Simulation summary

We ran r2SCAN meta-GGA on SrHgSn (#186) and found that its atomic volume is 29.3 Å^3/atom.
We ran DFT (PBEsol) on a (110)-oriented surface of Y₂PdAg (#123) (film 14.9 angstroms in thickness) and found that its work function is 3.27 eV.
We ran r2SCAN meta-GGA on the Ge_Si defect in Heusler MnCo₂Si (#225) (1 of 8 replaced) and found that its unit-cell edge length a is 5.597 angstrom, its average of the 8 shortest interatomic distances from the doping site is 2.452 angstrom and its ΔV/V (per-atom volumes) is 0.667 %.
When the As_Se defect in Sb₆S₂Se₂Te₅ (#12) (25% As-doped) is calculated with rVV10, the mean density of states in a window of roughly ±0.4 eV centred on E_F is 0.341 states/eV per atom.
We ran HSEsol on a (100)-oriented surface of Ca₂LaIr (#62) (film 7.5 angstroms in thickness) and found that its work function is 2.63 eV.
We ran DFT (PBEsol) on the Va_O× defect (4-fold site) in Zr₃PbO₈ (#121) (24-atom cell, chemical potentials of the pure elements) and found that its formation energy E_f is 1.68 eV.
When LaAuZn₂Ge (#107) is calculated with HSE06 hybrid DFT, the calculated E_gap is 0.00 eV.
We ran r2SCAN meta-GGA on ZrTi₃W₂Si₄ (#38) and found that its average distance d_avg from Zr to the 6 nearest atoms is 2.692 angstrom.